Q: What does DFT-PBE give for Cr$_2$SO$_9$ in Cmmm?
A: The magnetic moment per atom is 0.03 μB per atom.

Q: What does PBE+U give for W$_2$NiMnO$_8$ in C2/m?
A: The magnetic moment per atom is 0.58 μB per atom.

Q: What does DFT-PBEsol give for CuAl2O4 in Fd-3m?
A: The magnetic moment per atom is 0.14 μB per atom.

Q: What does DFT-PBEsol give for CeCoO3 in R-3c?
A: The magnetic moment per atom is 0.20 μB per atom.